DFT (r2SCAN) predicts that MgS in P42/mnm has an electrons per atom (filled shells, S 3p) of 5.5 and a band centre from the valence band top (filled shells, S 3p) of -1.34 eV.

r2SCAN+U gives Nb2MoO6 in C2/m an effective density of valence states at 300 K of 2.6e+20 per cm³, a distance to the next valence band of its spin of 0.01 eV and a distance to the valence top of the other spin of 1.04 eV.

r2SCAN+rVV10 gives EuCuScTe3 in Cmcm an other spins edge below the valence band top of 0.38 eV and an other spins edge above the conduction band bottom of 0.01 eV.

DFT (r2SCAN) gives FeRh$_{5}$Ga$_{4}$ in P4/mmm a field gradient Vzz (Fe) of 1.21 ×10²¹ V/m² and a field gradient's asymmetry (Fe) of 0.00.

hybrid DFT (HSE06) predicts that CoTe4V in P2/m has a calculated band gap of 0.00 eV.

r2SCAN+rVV10 predicts that SrGdCuTe$_{2}$S in Cmcm has a mean electron mass of 0.49 m_e.

r2SCAN+rVV10 predicts that Cs$_{2}$NiRh$_{2}$Se$_{4}$ in Fmmm has a calculated least direct gap of 0.39 eV.

r2SCAN with spin–orbit coupling predicts that CsScGeCl6 in P312 has a r2SCAN gap with the coupling of 3.41 eV.

DFT (r2SCAN) predicts that Ca$_{2}$Ag$_{3}$Al$_{5}$ in Ibam has a colour CIELAB (L*) of 79, a colour CIELAB (a*) of 3, a colour CIELAB (b*) of 8 and a colour CIELAB (C*) of 9.

DFT (r2SCAN) predicts that Zr$_{2}$Ga$_{2}$Al in Fdd2 has a permittivity at 633 nm (ε1) of 3.3 and a permittivity at 633 nm (ε2) of 21.

r2SCAN+U predicts that monoclinic Ba$_{2}$CoSi$_{2}$O$_{7}$ has a mean Bader basin volume (Ba) of 24.8 Å³, a mean Bader basin volume (Co) of 11.3 Å³, a mean Bader basin volume (Si) of 2.9 Å³ and a mean Bader basin volume (O) of 16.2 Å³.

DFT (r2SCAN) gives Sr$_{2}$Mg$_{2}$Zn in C2/c an elastic constant (C46) of 2.5 GPa.